{"compound": "ordered Cs0.5Rb0.5Cl", "space_group": "#123", "system": "substitutional tellurium impurity at the chlorine site, 1 out of 16", "method": "PW91", "net μ_spin per cell [Bohr magnetons]": 1, "largest local magnetic moment (spin contribution) [Bohr magnetons]": 0.752}
{"compound": "MgZnSnSe4", "space_group": "#82", "system": "substitutional gold impurity at the magnesium site, 1 out of 5", "method": "PBEsol", "remark": "doubtful: the moment doesn't fit the electron count, so bands are partly filled on this k-mesh", "net μ_spin per cell [Bohr magnetons]": 0.859, "largest local magnetic moment (spin contribution) [Bohr magnetons]": 0.161}
{"compound": "Ti4AlN3", "space_group": "#194", "system": "substitutional germanium impurity at the aluminum site, 25% Ge doping", "method": "PBE", "remark": "doubtful", "net μ_spin per cell [Bohr magnetons]": 0.255, "largest local magnetic moment (spin contribution) [Bohr magnetons]": 0.038}
{"compound": "ordered Ga0.625Al0.375As", "space_group": "#156", "system": "neutral vacant gallium site (site 3 of 5), supercell of 48 atoms", "method": "PBE", "remark": "doubtful: the moment doesn't fit the electron count, so bands are partly filled on this k-mesh", "net μ_spin per cell [Bohr magnetons]": 0.556, "largest local magnetic moment (spin contribution) [Bohr magnetons]": 0.055}
{"compound": "HfSSe", "space_group": "#156", "system": "substitutional bismuth impurity at the selenium site, 11.1% Bi doping", "method": "WC", "remark": "doubtful", "net μ_spin per cell [Bohr magnetons]": 0.091, "largest local magnetic moment (spin contribution) [Bohr magnetons]": 0.021}
{"compound": "CdSiN2", "space_group": "#160", "system": "substitutional copper impurity at the cadmium site, 1 out of 7", "method": "PBE", "net μ_spin per cell [Bohr magnetons]": 1.074, "largest local magnetic moment (spin contribution) [Bohr magnetons]": 0.350}
{"compound": "sulfohalite (Na6S2O8FCl)", "system": "neutral sodium self-interstitial, supercell of 36 atoms", "method": "PW91", "remark": "doubtful", "net μ_spin per cell [Bohr magnetons]": 0.141, "largest local magnetic moment (spin contribution) [Bohr magnetons]": 0.006}
{"compound": "Cd3MnS4", "space_group": "#121", "system": "substitutional gallium impurity at the cadmium site (site 2 of 2), 1 out of 12", "method": "PBE", "remark": "doubtful: the moment doesn't fit the electron count, so bands are partly filled on this k-mesh", "net μ_spin per cell [Bohr magnetons]": 19.22, "largest local magnetic moment (spin contribution) [Bohr magnetons]": 4.054}
{"compound": "MgCdZn4O6", "space_group": "Pmm2", "system": "Cu substituting for Zn (site 2 of 2), 1 in 8", "method": "PBEsol", "net μ_spin per cell [Bohr magnetons]": 0.999, "largest local magnetic moment (spin contribution) [Bohr magnetons]": 0.559}
{"compound": "tetragonal spinel manganese(II,III) oxide", "system": "substitutional cadmium impurity at the manganese site (site 1 of 2), 1 out of 12", "method": "PBEsol", "net μ_spin per cell [Bohr magnetons]": 17, "largest local magnetic moment (spin contribution) [Bohr magnetons]": 4.055}
{"compound": "BaTiS3", "space_group": "Pm", "system": "neutral Ti interstitial, 30-atom cell", "method": "PBE", "remark": "doubtful: the moment doesn't fit the electron count, so bands are partly filled on this k-mesh", "net μ_spin per cell [Bohr magnetons]": 0.607, "largest local magnetic moment (spin contribution) [Bohr magnetons]": 0.150}
{"compound": "ordered Ga0.5Al0.5P", "space_group": "#156", "system": "neutral vacant aluminum site (site 1 of 3), supercell of 36 atoms", "method": "PBE", "remark": "doubtful", "net μ_spin per cell [Bohr magnetons]": 0.039, "largest local magnetic moment (spin contribution) [Bohr magnetons]": 0.006}
{"compound": "willemite-II silicon nitride", "system": "substitutional gallium impurity at the silicon site, 1 out of 12", "method": "SCAN", "net μ_spin per cell [Bohr magnetons]": 1, "largest local magnetic moment (spin contribution) [Bohr magnetons]": 0.042}
{"compound": "ordered Hf0.75Ti0.25O2", "space_group": "#121", "system": "neutral vacant hafnium site (8-fold site), supercell of 24 atoms", "method": "PBE", "net μ_spin per cell [Bohr magnetons]": 4, "largest local magnetic moment (spin contribution) [Bohr magnetons]": 0.606}
{"compound": "FeCoC2O6", "space_group": "#148", "system": "substitutional indium impurity at the cobalt site, 1 out of 4", "method": "LDA", "net μ_spin per cell [Bohr magnetons]": 24, "largest local magnetic moment (spin contribution) [Bohr magnetons]": 3.536}
{"compound": "Mg2Hg2Se3Te", "space_group": "#156", "system": "substitutional arsenic impurity at the tellurium site, 1 out of 4", "method": "PBE", "remark": "doubtful: the moment doesn't fit the electron count, so bands are partly filled on this k-mesh", "net μ_spin per cell [Bohr magnetons]": 0.556, "largest local magnetic moment (spin contribution) [Bohr magnetons]": 0.124}
{"compound": "Ag3ClBr2", "space_group": "#164", "system": "substitutional mercury impurity at the silver site (next to 3 Br and 3 Cl), 1 out of 12", "method": "revPBE+D3(BJ)", "remark": "doubtful", "net μ_spin per cell [Bohr magnetons]": 0.107, "largest local magnetic moment (spin contribution) [Bohr magnetons]": 0.057}
{"compound": "ordered Ge1.5Si1.5N4", "space_group": "#6", "system": "neutral vacant germanium site (site 1 of 3), supercell of 28 atoms", "method": "LDA", "remark": "doubtful: the moment doesn't fit the electron count, so bands are partly filled on this k-mesh", "net μ_spin per cell [Bohr magnetons]": 3.864, "largest local magnetic moment (spin contribution) [Bohr magnetons]": 0.693}
{"compound": "MgZnCl4", "space_group": "C2/m", "system": "Bi substituting for Mg, under +1.6% of biaxial strain in the (100) plane ({0001} on the underlying hexagonal axes), 1 in 6", "method": "vdW-DF-C09", "net μ_spin per cell [Bohr magnetons]": 1, "largest local magnetic moment (spin contribution) [Bohr magnetons]": 0.643}
{"compound": "Mg2ZnO3", "space_group": "P-3m1", "system": "Cu substituting for Zn, 1 in 4", "method": "PBE", "net μ_spin per cell [Bohr magnetons]": 1, "largest local magnetic moment (spin contribution) [Bohr magnetons]": 0.621}
{"compound": "Hf2Sn6PS15", "space_group": "#12", "system": "pair in the middle configuration", "method": "r²SCAN+D3(BJ)", "net μ_spin per cell [Bohr magnetons]": 2, "largest local magnetic moment (spin contribution) [Bohr magnetons]": 0.384}
{"compound": "ordered Hf0.75Zr0.25O2", "space_group": "#25", "system": "substitutional niobium impurity at the hafnium site (site 2 of 2), 1 out of 6", "method": "LDA", "remark": "doubtful", "net μ_spin per cell [Bohr magnetons]": 1}
{"compound": "LuSi2NbO8", "space_group": "#119", "system": "substitutional gallium impurity at the silicon site (site 2 of 2), 1 out of 6", "method": "r2SCAN", "remark": "doubtful", "net μ_spin per cell [Bohr magnetons]": 0.411, "largest local magnetic moment (spin contribution) [Bohr magnetons]": 0.040}
{"compound": "Sc3InGa2N6", "space_group": "#8", "system": "neutral vacant scandium site (site 2 of 3), supercell of 24 atoms", "method": "RPBE", "remark": "doubtful: the moment doesn't fit the electron count, so bands are partly filled on this k-mesh", "net μ_spin per cell [Bohr magnetons]": 2.609, "largest local magnetic moment (spin contribution) [Bohr magnetons]": 0.522}